* CNH* → CN* + H* on Ru(10-11): RPBE//rev-vdW-DF2 activation barrier from the adsorbed reactant 0.74 eV
* regular Si-O bond near the interface of Al2O3 on Si(001), 0.0 Å into the Si from interface 1, the upper (001) face of Si against Al2O3, total charge 0, reaction: Si-O + H2O → Si-OH + H-O: RPBE (remark: one path at one site in one model; the bonds that change differ from those named; not checked against measurements) forward barrier 2.08 eV, reverse barrier 0.76 eV, reaction energy (final less initial state) 1.32 eV